Calculated properties

[DFT-PBEsol] HgBa2CuO4 in P4/mmm, Li incorporated on the Cu sublattice, substitution level 1/4: lattice constant a = 3.875 Å, cell parameter along the c axis = 9.574 Å, ⟨d_NN⟩ (dopant site, 4-fold coordination) = 2.020 Å, change in average atomic volume = -0.334 %
[DFT-PBE] CdZn2S3 in P3m1, Cu incorporated on the Zn sublattice (site 2 of 4), substitution level 1/12: lattice constant a = 3.946 Å, cell parameter along the c axis = 19.54 Å, ⟨d_NN⟩ (dopant site, 4-fold coordination) = 2.345 Å, change in average atomic volume = -0.616 %